DFT results

With r2SCANh, we obtain for La3Ga5SnO14 in P321 a high-frequency dielectric constant ε∞ of 3.63, a min. optical phonon freq. (Γ point) of -21 cm⁻¹ and a highest zone-centre phonon wavenumber with the longitudinal-optical (LO) correction of 771 cm⁻¹.
Calculations on Zr7O11N2 in P1 with DFT-r2SCAN yield a high-frequency dielectric constant ε∞ of 5.54, a frequency of the lowest-lying optical mode of 82 cm⁻¹, a highest zone-centre phonon wavenumber with the longitudinal-optical (LO) correction of 784 cm⁻¹, a largest principal refractive index of 2.37 and a max. principal BEC of Zr of 6.99 e.
With HSE06, on the structure from r2SCAN+U, we obtain for TiV3O9 in C2/m a high-frequency dielectric constant ε∞ of 5.90.
With HSE06, on the structure from r2SCAN+U, we obtain for Y3VO6 in Ia-3 a high-frequency dielectric constant ε∞ of 3.83.